Computed values

Compound	Case	Functional	Remark	Transition level above valence band of amorphous In3GaZn2O8 (+3/+2) [eV]
C_i near the a-HfO2/a-In3GaZn2O8 interface	0.9 Å into the amorphous In3GaZn2O8 from interface 2, bonded to 3 O at charge +4, bonded to 1 In + 2 O at charge +2	TASK	one site in one model; a metastable level in HSE06; the glass itself may hold the carrier; includes a wider rearrangement of the stack; not converged with the cell's size; the same calculation in HSE06 missed its lab check	1.34